Q: What does r²SCAN with spin–orbit coupling give for Cs<sub>2</sub>TeI<sub>2</sub>Br<sub>4</sub> (No. 139)?
A: The valence-band spin splitting Δ<sub>v</sub> is 0.00 meV, the valence-band spin-splitting coefficient α is 0.00 eV Å, the conduction-band spin splitting is 0.00 meV and the conduction-band spin-splitting coefficient α is 0.00 eV Å.